According to r²SCAN, Th2Ge3Te [Ama2] has an energy above competing phases of 9 meV/atom and a states at Fermi level of 0.16 per eV per atom.

At the r2SCAN+rVV10 level, Ta2Te3 [P63/mmc] shows an energy above competing phases of 105 meV/atom and a states at Fermi level of 0.37 per eV per atom.